Calculated properties

Task: estimate the B3LYP-D4/C-PCM result for the first transition state in the aqueous oxidation of the Si-H bond of SiH(GeH3)2-H (a cluster model of SiGe) by HO2⁻ (3 further explicit waters, etchant at 1 mol/L, multistep oxidation; at this point: Si-O forms).
Answer: distance between the central Si and the leaving H 1.485 Å, absolute value of the imaginary frequency 84 cm⁻¹, silicon–oxygen separation along the forming bond 2.310 Å and ∠(forming bond, bond to LG) 80 deg

Task: estimate the r2SCAN-D4/SMD//B3LYP-D4 with no outer waters result for the aqueous-phase ligand exchange equilibrium [Ru(H₂O)₆]³⁺ + NH₃ ⇄ [Ru(NH₃)(H₂O)₅]³⁺ + H₂O (remark: the same calculation in ωB97M-V/SMD missed its lab check; the method's mean absolute error on like measurements is 8.8 log units).
Answer: log10 of the complex formation constant at 25 °C 12.8

Task: estimate the r2SCAN+rVV10 result for an isolated Mo adatom at the B-type step (triangular microfacet) on Cu(111) (remark: this method missed its lab check on metal adatoms; the adatom is metastable, as it's lower once it enters or rearranges the surface).
Answer: adsorption energy at the base of the step, with respect to an isolated atom (negative means binding) -3.328 eV

Q: What does r2SCAN-D4//PBE0-D3(BJ) give for the gas-phase reaction Mg(OEt)2 → MgH(OEt) + MeCHO (remark: not checked against measurements; the saddle lies below the separated products)?
A: The one-step enthalpy of the transition state relative to the reactants at 298 K is 121.8 kJ/mol.

Q: What does optB88-vdW on rev-vdW-DF2 geometries give for an ordered monolayer of the carboxylic acid C9H18O2 (R-COOH → RCOO* + ½ H2, R = octyl) on unmodified TiN (100) surface (3.2 molecules per nm², 2 per cell) (remark: not checked against measurements; noisy by about 0.05 eV)?
A: The work function Φ of the uncoated substrate is 3.19 eV.

Task: estimate the scalar-relativistic Hartree-Fock result for an isolated system of one neutral magnesium atom and one neutral potassium atom (lowest electronic state found, relative to the separate atoms) (remark: not checked against measurements).
Answer: interaction energy at a separation of 0.9 Å 104.0 eV, interaction energy at a separation of 1 Å 74.92 eV, interaction energy at a separation of 1.1 Å 53.49 eV, interaction energy at a separation of 1.2 Å 37.81 eV, interaction energy at a separation of 1.3 Å 26.82 eV and interaction energy at a separation of 1.4 Å 19.31 eV

Q: What does rev-vdW-DF2//r2SCAN+rVV10 give for the etch step (*O)SiF3 + MeOH(g) → *OH + SiF3(OCH3)(g) (MeOH breaking the last Si-O back bond; once the site has reacted with 2 HF) on OH-terminated SiO₂(101) (α-cristobalite, single silanols, 4.9 OH nm⁻²) (1.63 nm² cell) (remark: r2SCAN+rVV10 missed its lab check on barriers; a higher saddle may lie on the way; the saddle covers only a later part of the step)?
A: The activation energy from the adsorbed state is 1.23 eV and the barrier height relative to the separated reactants is 0.50 eV.

Task: estimate the HSE06 result for polar orthorhombic (space group No. 29) HfO₂ co-substituted with Gd (6.25% of cation sites) and Sc (6.25% of cation sites) plus compensating O-site vacancies (3.12% of O sites) (stress-free, one quasi-random Hf28Gd2Sc2O62 cell, single domain, axis 1 the long one and 3 along the polarization as counted from fluorite) (remark: not checked against measurements).
Answer: stiffness matrix element C44 83 GPa, stiffness matrix element C55 72 GPa and stiffness matrix element C66 107 GPa

Task: estimate the ωB97X-D3(BJ) result for the homogeneous gas reaction in which AlF₃ and Al(CH₃)₃ swap ligands to yield Al(CH₃)F₂ and Al(CH₃)₂F.
Answer: length of the reacting Al–F bond in the first reactant 1.64 Å, Mayer bond order of the reacting Al-F bond in the first reactant 1.15, Al Hirshfeld charge (first reactant) 0.86 e, R_Al–C (reacting bond in reactant 2) 1.96 Å, Mayer bond order of the reacting Al-C bond in the second reactant 1.05 and Hirshfeld charge of the aluminum atom in the second reactant 0.59 e

Task: estimate the r2SCAN molecular dynamics result for a primary As recoil in gallium arsenide (F-43m, No. 216) (bonded to 4 Ga, 144-atom cell at 0 K, kicked along [0.75 0.4 1], 54° from pointing at a bonded neighbour, on a line that passes 1.3 Å from the As atom 3.8 Å ahead) (remark: not checked against measurements).
Answer: stored energy E_stored of the relaxed displacement damage from a primary knock-on atom of 14.3 eV 2.65 eV, stored energy E_stored of the relaxed displacement damage from a primary knock-on atom of 15.7 eV 7.16 eV and stored energy E_stored of the relaxed displacement damage from a primary knock-on atom of 17.2 eV 7.10 eV

Task: estimate the HSE06 on r2SCAN+rVV10 geometries result for halite-type Ga₀.₇₅Sc₀.₂₅N with gadolinium replacing 4.17% of the host cations (stress-free, one quasi-random Ga34Sc12Gd2N48 cell) (remark: not checked against measurements; 4f levels left out).
Answer: valence band edge relative to the wurtzite VBM, with levels aligned at the anions 0.62 eV and E_CBM − E_CBM(wurtzite), aligned at the anions -0.47 eV

Task: estimate the r2SCAN+rVV10 result for polar orthorhombic (Pca21) Hf0.5Zr0.5O2 with Tb on 12.5% of the cation sites and compensating vacancies on 3.12% of the O sites (stress-free, one quasi-random Hf14Zr14Tb4O62 cell).
Answer: ECN of O 3.3 and mean O bond length 2.145 Å

Task: estimate the harmonic transition-state theory on r2SCAN+rVV10//rev-vdW-DF2 result for the surface reaction CpAl(N(CH₃)₂)2(ads) → CpAl(N(CH₃)₂)(ads) + N(CH₃)₂(ads) on Al/Ni-terminated NiAl(110) (remark: the same calculation in rev-vdW-DF2 missed its lab check on barriers).
Answer: lg(k_fwd/s⁻¹) at 200 °C 6.0, lg(k_fwd/s⁻¹) at 300 °C 7.4, lg(k_fwd/s⁻¹) at 400 °C 8.3, base-10 logarithm of the per-site reverse rate constant in s⁻¹ at 300 °C and unit coverages 7.2 and log10 γ at 300 °C, γ = reaction probability per gas-surface collision 0.0

Q: What does r2SCAN-D4//ωB97X-D3(BJ) give for the Br-loss channel forming Co(CO)₂⁻ in DEA to gaseous CoBr(CO)₂ (remark: not checked against measurements; a ground state's spin is unsure)?
A: The 0 K thermochemical threshold energy is 2.34 eV.

Q: What does optB88-vdW//rev-vdW-DF2 give for the reaction Al(CH3CH(CH2)CH3)2Cl* → Al(CH3CH(CH2)CH3)2* + Cl* on Al-terminated γ-TiAl(110) (remark: this method puts whole depositions too far uphill)?
A: The ΔE_r (each adsorbed species calculated separately) is 0.17 eV.

Q: What does harmonic transition-state theory on optB88-vdW//rev-vdW-DF2 give for the surface reaction AlClI_ads → AlI_ads + Cl_ads on IrAl(110), Al/Ir termination (remark: the same calculation in rev-vdW-DF2 missed its lab check on barriers)?
A: The lg(k_fwd/s⁻¹) at 200 °C is 3.7, the lg(k_fwd/s⁻¹) at 300 °C is 5.2, the lg(k_fwd/s⁻¹) at 400 °C is 6.2 and the base-10 logarithm of the per-site reverse rate constant in s⁻¹ at 300 °C and unit coverages is 8.2.

Q: What does r2SCAN+rVV10 give for a 5-layer stack of MoS2 in AbA BcB CaC AbA CaC stacking (sites lettered from the bottom, anions in capitals) (remark: not checked against measurements)?
A: The site-averaged electrostatic potential difference φ_5 − φ_4 (layers indexed bottom to top) is 45.7 mV and the upward e⁻ transfer (layer 4 → layer 5) is -1.69 ×10¹² cm⁻².

Task: estimate the ωB97X-D3(BJ) result for the gas-phase reaction HfCl4 + Si(NH2)(OSiH3)3 → Hf(NHSi(OSiH3)3)Cl3 + HCl (second reactant: a molecular model of an amino group on oxide; surface modeled: silicon oxynitride) (remark: the new group bends back onto the metal, which a surface may not allow).
Answer: interatomic distance R(Hf-N) of the newly created bond in the first product 2.05 Å, MBO of the newly formed Hf–N bond in product 1 1.00 and Hirshfeld charge of Hf in the first product 0.65 e

Task: estimate the HSE06 ΔSCF on r2SCAN+rVV10 geometries result for a surface Al atom (bonded to F and 3 O, and to 2 F of the adsorbate; 3.4 Å below the adsorbate-free surface's top heavy atom) beside intact adsorbed SiF4 on amorphous Al₂O₃ surface at a coverage of 7.2 F atoms per nm² (coverage 0.90 per nm²) (remark: its lab check passed, but had no case like this; one small patch, and a learned potential made the glass; the surface is metastable, as it has a lower form; its calibration, in a metal, may not carry over; at best metastable, as a reacted form is lower; a bond of the surface opens).
Answer: Al 2p3/2 BE (vs. E_vac of the adsorbate-free surface, one-point calibration to experiment) 81.82 eV

Q: What does harmonic transition-state theory on optB88-vdW//rev-vdW-DF2 give for the reaction N2H4* → 2 NH2* on Ru(0001) precovered with 5.9 NH per nm² (1.02 nm² cell) (remark: the same calculation in rev-vdW-DF2 missed its lab check on clean surfaces' barriers; any barrier to entering the layer is left out)?
A: The log10 of the reactive sticking coefficient at 300 °C, neglecting site blocking by the layer is 0.0.

Task: estimate the r2SCAN+rVV10 result for AlMe2Cl adsorbed on β-Si3N4(0001) with 6.0 OH and 6.0 NH per nm² (coverage 0.67 per nm², intact) (remark: the surface is metastable, as it has a lower form; a bond of the surface opens).
Answer: Bader net charge on the adsorbed molecule or its fragments 0.04 e and vacuum-level change caused by the adsorbate 0.51 eV

Q: What does r2SCAN ΔSCF on r2SCAN+rVV10 geometries give for a C atom (bonded to H and 2 C, and to 2 Mo of the surface; one of 4 alike) of intact adsorbed Ru(EtCp)2 on bare Mo(110) slab (coverage 0.89 per nm²) (remark: its lab check passed, but had no case like this; partly dissociated, with a bond stretched by over 18%)?
A: The binding energy of the C 1s photoemission line (zero at the Fermi level, calibrated using one measured line) is 284.27 eV.

Q: What does HSE06-D3(BJ)//r2SCAN+rVV10 give for the reaction SiH4(g) → SiH3* + H* (dissociative adsorption) at the two atoms of one dimer (bare Si and bare Si) on bare Si(001)-2×1 surface with one As atom occupying the closest equivalent top-layer position that has no bond to the site (2.36 nm² cell) (remark: r2SCAN+rVV10 missed its lab check on barriers)?
A: The activation energy from the adsorbed state is 0.35 eV, the transition state energy with respect to the isolated reactants is -0.22 eV, the reverse barrier is 2.18 eV and the effective energy barrier (largest climb from any state to any later state on the path) is 0.35 eV.

Task: estimate the HSE06 on r2SCAN geometries result for an O atom (bonded to 2 In and 1 Zn; 3.23 Å from the defect) at an O vacancy (charge +2; the missing O was bonded to 3 In; nearest metals In at 2.3 Å, In at 2.5 Å, In at 2.7 Å, Ga at 3.2 Å and Ga at 3.6 Å) in amorphous InGaZnO4 of low density (4.75 g/cm³) (remark: such values missed their lab check; a learned potential made the glass).
Answer: NQCC C_Q for ¹⁷O 6.13 MHz

Q: What does ωB97M-V/SMD//B3LYP-D4 give for the second transition state in the aqueous cleavage of the Si-N bond of Si(OH)-NH at a corner of the cage Si4(NH)6, whose other corners bear H (a cluster model of silicon nitride) by acid hydrolysis with H3O⁺ (3 further explicit waters, etchant at 1 mol/L, associative path; at this point: Si-N breaks and H transfer)?
A: The bond order (Wiberg) of the Si–N linkage to the departing fragment is 0.25, the IAO partial charge of the central Si is 1.79 e and the intrinsic atomic orbital (IAO) charge of the departing nitrogen is -0.98 e.

Q: What does HSE06 give for Mn on Hf's site in HfSiO4 (I41/amd) (in its lowest form at each charge) (remark: not checked against measurements)?
A: The (−/2−) defect level above the top of the valence band is 2.92 eV, the pressure coefficient of the energy separation from the VBM up to the (-1/-2) level is 60 meV/GPa and the rate of change with pressure of E_C − E_T for the (-1/-2) level is -35 meV/GPa.

Q: What does ωB97M(2)//PBE0-D3(BJ) give for the gas-phase reaction Al(CH3CH(CH2)CH3)3 → Al(CH3CH(CH2)CH3)2(CH3) + CH3CHCH2 (remark: not checked against measurements)?
A: The ΔH_298K of reaction is 82.9 kJ/mol.

Q: What does r2SCAN on r2SCAN+rVV10 geometries give for a T-phase (P42/nmc) HfO₂ (001) film with 6 layers of metal ions and vacuum on both sides (indexed on a 3.6 × 3.6 × 5.2 Å cell, with 1 × (O replaced by 2 Cl) on each face per 25 Å² cell) (remark: not checked against measurements; the film left that phase as it relaxed, and what it became depends on the search)?
A: The surface excess energy per unit area, averaged over the top and bottom surfaces and referenced to the crystal and free HCl and H₂O at 0 K is 0.757 J m⁻², the relative energy (references: monoclinic P21/c bulk, free HCl and free H₂O, 0 K) is 347.7 meV per cation, the E_sub per substitution of 2 Cl for one O on the pristine slab, using HCl and producing H₂O (negative when energetically favoured) is -1.156 eV and the absolute vacuum-level difference between the two surfaces is 1.11 eV.

Task: estimate the LC-ωPBE-D3(BJ)/SMD//B3LYP-D4 result for the Si-Si cleavage reaction between F⁻(aq) and the Si(OH)₃-SiH₃ cluster model of silicon (4 further explicit waters, etchant at 1 mol/L, associative path) (remark: this method missed its lab check).
Answer: largest free energy barrier at 25 °C measured from the reactants or any preceding minimum 65.0 kJ/mol and lg(k/s⁻¹) per bond from Eyring theory at 25 °C and c(etchant) = 1 mol/L 1.4

Q: What does r2SCAN on HSE06 geometries give for a nearest-neighbor Zn_Si–Sb_Si pair in silicon (charge 0, spin 1/2, about Cs symmetry, nucleus: Si with 1 Zn at 2.32 Å and 3 Si at 2.33 to 2.34 Å, 4.01 Å from the atom with the most spin) (remark: probably depends on the cell's size)?
A: The spin-up minus spin-down electron count in the atom's Voronoi cell is 0.005 electrons.

Q: What does PBE0-D3(BJ)//ωB97X-D3(BJ) give for the H-loss channel forming InHF⁻ in DEA to gaseous InH₂F (remark: not checked against measurements)?
A: The 0 K thermochemical threshold energy is 0.88 eV.

Task: estimate the RPBE//rev-vdW-DF2 result for Al(CH₃)Cl₂ adsorbed on the Al-terminated θ-CuAl₂(001) surface (remark: the same calculation in rev-vdW-DF2 missed its lab check on binding energies).
Answer: ΔG_ads (harmonic approximation, 200 °C, 10 Pa) 0.37 eV, ΔG_ads (harmonic approximation, 300 °C, 10 Pa) 0.63 eV and ΔG_ads (harmonic approximation, 400 °C, 10 Pa) 0.89 eV